isolated slab with 6 metal-atom layers built from bulk ferroelectric Pca21 ZrO2 in the (001) orientation, polarization along c, 1×2 surface cell, positive and negative polar surfaces bearing 2 OH⁻ and 2 H⁺ respectively, Al-doped (2 on Zr sites, with 1 O vacancy, per 53 Å² cell), dopants in the surface cation layer on the negative side | r²SCAN+rVV10 (remark: not checked against measurements; includes a lasting rearrangement of the host) | Al incorporation energy with corundum as the source and monoclinic ZrO2 as the sink: 0.126 eV per Al
vacuum-separated HfO2 (101) slab containing 6 cation planes and constructed from the tetragonal structure (space group P42/nmc), indexed on a 3.6 × 3.6 × 5.2 Å cell, 1×2 cell, bare, doped with 2 Al for Hf and 1 O vacancy per 89 Å² cell, dopants in the middle layers | LDA on r²SCAN+rVV10 geometries (remark: not checked against measurements; the doped film is only metastable) | Al incorporation energy with corundum as the source and monoclinic HfO2 as the sink: 0.884 eV per Al | absolute difference in vacuum-level step between the doped and undoped films: 0.17 eV